Computed values

| Crystal | Space group | Theory | Remark | xx component of the squared Drude plasma energy, along a [eV²] | ħ²ω_p,yy² (along b) [eV²] | zz component of the squared Drude plasma energy [eV²] |
|---|---|---|---|---|---|---|
| monoclinic cobalt monogermanide | C2/m | r2SCAN meta-GGA | not checked against measurements | 5.99 | 42.9 | 10.1 |